Simulation summary

r²SCAN+U run on VCrMg6O8 (P4/mmm, No. 123) finished: field gradient Vzz (Cr) = 1.59 ×10²¹ V/m², field gradient's asymmetry (Cr) = 0.00, quadrupole coupling size (Cr) = 5.77 MHz, highest NQR line (Cr) = 2.89 MHz, field gradient Vzz (V) = 0.04 ×10²¹ V/m², field gradient's asymmetry (V) = 0.00
r²SCAN+rVV10 run on AlIn2YSe6 (C2/c, No. 15) finished: mean Bader charge (Y) = 1.99 e, mean Bader charge (In) = 1.19 e, mean Bader charge (Al) = 2.20 e, mean Bader charge (Se) = -1.10 e
DFT (r2SCAN) run on Zr6AuN4 (Cmcm, No. 63) finished: states at Fermi level with spin-orbit coupling = 0.37 per eV per atom
DFT (r2SCAN) run on Rh5MgSc4 (P4/mmm, No. 123) finished: states at the Fermi level = 0.26 per eV per atom